Computed values

[LC-ωPBE-D3(BJ)/SMD//B3LYP-D4] aqueous cleavage of the Al-N bond of Al(OH)2(H2O)-NHAl(OH)2(H2O) (a cluster model of AlN) by NH2OH (by its O), 3 further explicit waters, etchant at 1 mol/L, a path on which the metal first binds the new group (remark: this method missed its lab check; the metal has fewer neighbors than in many solids, so may react far more easily than its film; the metal may hold too few waters; ωB97M-V's barriers on metals are below measured ones; forms with a further bridge, which can be much lower, were left out): log10 of the Eyring rate per bond in s⁻¹ (25 °C, 1 mol/L of etchant) = 1.0
[r2SCAN+rVV10] CH4 adsorbed on a fluorinated α-Al2O3(1-102) surface bearing 8.2 terminal F/nm² and 8.2 bridging F/nm², coverage 0.82 per nm², intact (remark: not checked against measurements; the surface is metastable, as it has a lower form): adsorption energy (negative if bound) = -0.13 eV
[r2SCAN+rVV10] bare Ru(0001) surface, band of the bend of CH bonded to two C and two Ru (the 3rd highest in wavenumber of 3 such; 2 modes per cell) at the reacting site after the step RuCp2 → C10H9Ru* + H* (RuCp2 dissociates at a C-H bond of a ring), 1.0 nm² cell (remark: not checked against measurements; the product may have lower forms): infrared intensity (per cell, field normal to the surface) = 9.5 km/mol
[rev-vdW-DF2//r2SCAN+rVV10] GaN(0001) surface with 3/4 ML NH2 and 1/4 ML NH3 atop the surface Ga atoms, etch step *Ga + *NH2 + HF(g) + H2O(g) → *Ga-F + H2O(g) + NH3(g) (HF turning NH2 into NH3, with H2O as the proton's relay), 1.05 nm² cell (remark: not checked against measurements; the polar slab has an unscreened field): co-adsorption energy of both molecules before reaction (negative if bound) = -0.95 eV, reaction energy (from the separated reactants to the separated products) = -1.25 eV, reaction energy (from the separated reactants to the adsorbed products, before desorption) = 0.02 eV
[PBE0-D3(BJ)/SMD//B3LYP-D4] aqueous Si(OH)3-CH2SiH3 + H2O reaction (Si–C cleavage, cluster model of SiC or SiCO), 6 further explicit waters, in pure water, associative path (remark: this method missed its lab check; in ωB97M-V/SMD it lies below a neighboring minimum, so is no barrier from that side): Gibbs energy of the first transition state relative to the separated reactants (Si-O forms, 25 °C) = 66.8 kJ/mol
[r2SCAN on HSE06 geometries] diamond cubic Si [Fd-3m], Ga on Si's site next to interstitial Cr, charge +1, spin 2, about Cs symmetry: net spin on all the Cr atoms = 3.53 electrons, net spin on all the Ga atoms = -0.02 electrons, net spin on all the Si atoms = 0.49 electrons
[r2SCAN on HSE06 geometries] wurtzite AlN [P63mc], Mo on Al's site, charge 0, spin 1/2, about Cs symmetry, nucleus: Mo with 5 N at 1.98 to 2.63 Å, part of the defect and with the most spin (remark: not checked against measurements; the ground state is unsure): quadrupole coupling eQVzz/h of ⁹⁵Mo = -3.97 MHz
[TASK on r2SCAN geometries] SnO2 (P42/mnm) doped on the Sn site at an atomic ratio Mn/(Mn+Sn) of 4.17% (1.1×10²¹ cm⁻³), periodic array of neutral dopants, at the undoped r2SCAN lattice, no spin-orbit coupling (remark: not checked against measurements): dopant scattering potential for electrons (rms matrix element times cell volume, between states 0.65 Å⁻¹ apart and 1.50 eV from the band edge) = 81 eV Å³
[LAK ΔSCF on r2SCAN geometries] amorphous gallium zinc oxide with an atomic Ga:Zn ratio of 1:2, O atom (neighbours Ga at 1.85 Å (which has 4 O), Ga at 1.90 Å (4 O), Zn at 1.94 Å (4 O); 2.88 Å from the defect) at an O vacancy (charge +2; the missing O was bonded to 1 Ga and 3 Zn; nearest metals Zn at 2.1 Å, Ga at 2.3 Å, Zn at 2.5 Å, Zn at 2.7 Å and Zn at 2.9 Å) (remark: not checked against measurements; a learned potential made the glass; includes a lasting rearrangement of the glass; without the cell's charged background, about 0.2 eV higher per unit of positive charge): core-level O 1s binding-energy shift (relative to its element's mean in the defect-free film) = 0.86 eV
[r2SCAN+rVV10] AlEt3 adsorbed on bare GaAs(110), coverage 0.74 per nm², intact (remark: partly dissociated, with a bond stretched by over 18%): net Bader charge on the adsorbate = 0.23 e, vacuum level shift on adsorption = -0.46 eV
[HSE06 on r2SCAN geometries] amorphous indium gallium oxide with an atomic In:Ga ratio of 2:1, Ga atom (bonded to 5 O at 1.86 to 2.08 Å) (the lower in coupling of 2 such), defect-free, quenched sample 4 (remark: such values missed their lab check; a learned potential made the glass): quadrupole coupling C_Q of ⁷¹Ga = -26.0 MHz
[optB88-vdW//rev-vdW-DF2] elementary step HCHO(ad) → HCO(ad) + H(ad) on acac-modified Ir(111) (ligand density 3.1 nm⁻²), 1.61 nm² cell, acac: acetylacetonate (remark: the same calculation in rev-vdW-DF2 missed its lab check on clean surfaces' barriers; the layer has a lower arrangement that the search missed; the layer rearranges into a higher form than its reference, and a lower one may exist; the search may have missed a lower arrangement of the layer; the saddle is mainly another motion than the bond's breaking; the clean surface's cell may differ in width; the clean surface's value is doubtful): energy of the transition state less that on the clean surface, both relative to the gas = 0.20 eV
[DD-RSH-CAM] tetragonal PbTiO3, Fe at the Pb position (FePb) (remark: this method missed its lab check on levels): zero phonon line (electron capture at charge +1) = 2.25 eV, relaxation energy (electron capture at charge +1) = 0.88 eV, mean phonon energy (electron capture at charge +1) = 74 meV, lower bound on the Huang Rhys factor (electron capture at charge +1) = 11.9, classical barrier to nonradiative capture (electron capture at charge +1) = 0.53 eV, emission peak if radiative (electron capture at charge +1) = 1.37 eV
[DD-PBE0 on HSE06 geometries] A-La2O3, Cr at the La position (CrLa), charge +1, spin 1, about C3v symmetry, nucleus: Cr with 4 O at 1.77 to 1.82 Å, part of the defect and with the most spin (remark: transition-metal guests' couplings missed their lab check; the orbital term is left out, and may be large): isotropic ⁵³Cr hyperfine coupling a = 24.8 MHz, axial ⁵³Cr hyperfine coupling b (A∥ = a + 2b) = -11.5 MHz
[PBE0-D3(BJ)//ωB97X-D3(BJ)] gas-phase dissociative ionization e⁻ + InCl2(NMe2) → InCl2 + NMe2⁺ (rearranged) + 2 e⁻ (remark: not checked against measurements): thermochemical threshold energy at 0 K = 8.09 eV
[r2SCAN meta-GGA] cubic SrTiO3 [Pm-3m], Ir at the Sr position (IrSr): Bader charge of the Ir atom (defect charge +5) = 2.25 e, Bader charge of the Ir atom (defect charge +3) = 1.87 e, Bader charge of the Ir atom (defect charge +2) = 1.68 e, Bader charge of the Ir atom (defect charge +1) = 1.35 e, Bader charge of the Ir atom (defect charge -1) = 0.58 e
[HISS] interstitial O near the interface of Al2O3 on As-terminated In0.5Ga0.5As(001), 0.4 Å into the In0.5Ga0.5As from interface 1, the upper As-terminated (001) face of In0.5Ga0.5As against Al2O3, bonded to 3 Al at charge 0, bonded to 3 Al at charge -2, Fermi level at the VBM of In0.5Ga0.5As, against O2 molecules (remark: one site in one model; the defect moves or rebonds away from this site; not checked against measurements): formation energy (charge 0) = -3.02 eV
[RPBE on rescaled r2SCAN geometries] RuO2 [P42/mnm], one Ar atom captured by the O monovacancy, Ar next to 3 Ru and 9 O (remark: not checked against measurements; run without spin, though r2SCAN would give the crystal moments; the small cell strains the interstitial, raising its energy): binding energy of interstitial Ar to the vacancy (positive if they attract, without zero-point energy) = 4.65 eV, binding energy of interstitial Ar to the vacancy (positive if they attract, with zero-point energy from r2SCAN) = 4.65 eV
[r2SCAN meta-GGA] HfO2 [Pca21], complex of F at the O position and Si at the Hf position (FO–SiHf), charge +1, at a 3-fold site of O, C1 symmetry, atom: the defect's F, with 2 Hf as neighbours: single-atom (Einstein) wavenumber (stiffest axis, with all other atoms held) = 463 cm-1, single-atom (Einstein) wavenumber (middle axis, with all other atoms held) = 310 cm-1, single-atom (Einstein) wavenumber (softest axis, with all other atoms held) = 228 cm-1
[r2SCAN meta-GGA] YAG (Y3Al5O12), Rh at the Al position (RhAl), on the 16a site with 6 O neighbours at a mean 1.92 Å (remark: the spin is unsure): unpaired electrons (charge +3) = 3, unpaired electrons (charge +2) = 2, unpaired electrons (charge +1) = 1, unpaired electrons (charge 0) = 0.0, unpaired electrons (charge -1) = 1, unpaired electrons (charge -2) = 2
[LAK on r2SCAN geometries] carbon-doped InP (F-43m) with a dopant concentration of 3.1×10²⁰ atoms/cm³ (1.56% of the indium replaced), periodic array of neutral dopants, at the undoped r2SCAN+rVV10 lattice, site symmetry 3m, no spin-orbit coupling (remark: not checked against measurements; another form is close in energy, and other methods may prefer it): calculated mean energy of the minority-spin C p level in the gap (above the valence band edge) = 1.41 eV, calculated bottom of the minority-spin C p level in the gap (above the valence band edge) = 1.39 eV, calculated top of the minority-spin C p level in the gap (above the valence band edge) = 1.44 eV, filling of the minority-spin C p level in the gap = 0.0 %, share on C of the minority-spin C p level in the gap = 29 %
[RPBE//rev-vdW-DF2] SiH3SiH2/Mo(321) with 1.8 acac nm⁻² preadsorbed, 1.67 nm² cell, acac: acetylacetonate (remark: the same calculation in rev-vdW-DF2 missed its lab check on clean surfaces; an adsorbate has partly split; an adsorbed state may be short-lived; the layer has a lower arrangement that the search missed): formation energy (against SiH4(g) and H2(g)) = -1.04 eV
[HSE06 ΔSCF] SiO2 layer on the 4H-SiC(11-20) surface, C atom (bonded to 4 Si at 1.85 to 2.15 Å; 3.0 Å from the defect's centre; 3.8 Å into the 4H-SiC from the interface) at a C vacancy (charge -2; 6.9 Å into the 4H-SiC from the interface) in a stack (remark: atoms' shifts narrowly missed their lab check; one small model of the interface): core-level C 1s binding-energy shift (relative to the same atom without the defect) = -1.49 eV
[r2SCAN+rVV10 with PBEsol's Born charges and ε∞] perovskite SrZrO3 with 1 Zn_Zr and 2 Ta_Zr substitutions in 8 formula units, lowest arrangement found, stress-free, space group P-1, pseudocubic axes a ≤ b ≤ c, single domain at 0 K and fixed strain (remark: this method missed its lab check): mean static permittivity = 38.8, static permittivity along a = 36.7, static permittivity along b = 39.8, static permittivity along c = 39.8
[rev-vdW-DF2] Os3(CO)9Se2 crystal, molecular crystal, space group P-1, 2 formula units per primitive cell: shortest intermolecular Os-O contact = 3.93 Å
[a mean-field microkinetic model on RPBE//rev-vdW-DF2 (worse than guessing on published processes)] thermal MoBr4–SiH4 ALD cycle for MoSi2 on the Mo/Si-terminated (110) face of tetragonal MoSi2, doses: 10 Pa for 2 s then 100 Pa for 10 s, with 5 s purges (remark: this model missed its lab check; growth from the precursor alone may be false; self-limited growth; the amount may depend on the film's assumed reach): net Mo growth per cycle (300 °C) = 11 atoms/nm², net Si growth per cycle (300 °C) = 22 atoms/nm², net Mo growth per cycle (400 °C) = 16 atoms/nm², net Si growth per cycle (400 °C) = 33 atoms/nm²
[r2SCAN ΔSCF on r2SCAN+rVV10 geometries] β-Si3N4 (0001) with surface densities of 6.0 nm⁻² for NH2 and 6.0 nm⁻² for NH, N atom (in C12H29N3Ta; bonded to 2 C and Ta; one of 2 alike) of the adsorbed product of the step N-H* + Ta(NtBu)(NEt2)3 → N-Ta(NtBu)(NEt2)2* + HNEt2, coverage 0.67 per nm² (remark: not checked against measurements; the product may have lower forms): core-level N 1s binding-energy shift (relative to N bonded to 2 C and Ta in gaseous Ta(NtBu)(NEt2)3) = -0.79 eV, initial-state part of the N 1s shift (relative to N bonded to 2 C and Ta in gaseous Ta(NtBu)(NEt2)3) = -0.03 eV, final-state (screening) part of the N 1s shift (relative to N bonded to 2 C and Ta in gaseous Ta(NtBu)(NEt2)3) = -0.76 eV
[optB88-vdW//rev-vdW-DF2] elementary step BH3(ad) → BH2(ad) + H(ad) on acac-modified Rh(211) (ligand density 1.7 nm⁻²), 1.78 nm² cell, acac: acetylacetonate (remark: the same calculation in rev-vdW-DF2 missed its lab check on clean surfaces' barriers; any barrier to entering the layer is left out): energy of the transition state relative to the gas-phase reactant = -2.34 eV
[rev-vdW-DF2] alpha-cristobalite SiO2 (101) surface carrying 4.9 × 10¹⁴ single silanols/cm², band of the bend of OH bonded to Si (mixed with the Si-O stretch of OH bonded to Si; motion of the slab's own bonds; the higher in wavenumber of 2 such; one mode per cell) at the reacting site before the step O-MoCl4* + H2O → O-MoCl3(OH)* + HCl (earlier: MoCl5 binds at O-H and loses Cl as HCl), 1.6 nm² cell (remark: not checked against measurements): infrared intensity (per cell, field normal to the surface) = 4.4 km/mol
[optB88-vdW//rev-vdW-DF2] SiH3Cl on CH3O-covered, Si-terminated TaSi2(10-12) (CH3O coverage 7.9 nm⁻²), 1.53 nm² cell (remark: the same calculation in rev-vdW-DF2 missed its lab check on clean surfaces; the surface itself rearranges; an adsorbed state may be short-lived; it may split as it lands; the layer has a lower arrangement that the search missed; the search may have missed a lower arrangement of the layer; may include a further rebuilding of the surface): adsorption energy (negative if bound) = -0.31 eV, change in adsorption energy from the clean surface (positive if weaker) = 0.49 eV
[r2SCAN meta-GGA] amorphous indium zinc oxide with an atomic In:Zn ratio of 2:1, H atom (of a hydroxyl; nearest O at 1.018 and 1.58 Å; its O has In at 2.13 Å (which has 5 O), Zn at 2.25 Å (4 O), In at 2.28 Å (6 O)) at interstitial H (charge +1; as a hydroxyl; nearest metals In at 2.5 Å, In at 2.6 Å, Zn at 2.7 Å, In at 2.8 Å and Zn at 2.9 Å) (remark: such values missed their lab check, which had only other elements; a learned potential made the glass): quadrupole coupling C_Q of ²H = 0.152 MHz, field-gradient asymmetry η = 0.11
[harmonic transition-state theory on rev-vdW-DF2] Ta(CH3)2(NH2)Cl2* → Ta(CH3)(NH2)Cl2* + CH3* on TaN(10-11) (ε phase, N-term.) (remark: this method missed its lab check on barriers): log10 of the backward rate constant in s⁻¹ (300 °C, per site at unit coverages) = 3.1